Calculated properties

PdGeS4 [P2/m] (at 4 GPa) was studied in r²SCAN+rVV10, where its theoretical Eg equals 0.00 eV.